Q: What does r2SCAN molecular dynamics give for the recoil ejection of HfF2 from the surface of fluorinated monoclinic HfO2(001), with 7.6 bridging F per nm² (kick along the outward normal to the group HfF2 as a whole with ligands that it shared with its neighbours, which has 4 Hf-O and 2 F-Hf bonds to the surface and whose Hf lies 1.13 Å below the highest atom, 1.06 nm² cell at 0 K) (remark: not checked against measurements)?
A: The residual outward E_trans of escaped HfF₂O (est., E_recoil = 15.99 eV) is 0.84 eV, the residual outward E_trans of escaped HfF₂O (est., E_recoil = 17.04 eV) is 2.48 eV, the residual outward E_trans of escaped HfF₂O (est., E_recoil = 19.36 eV) is 5.01 eV and the residual outward E_trans of escaped HfF₂O (est., E_recoil = 25 eV) is 10.53 eV.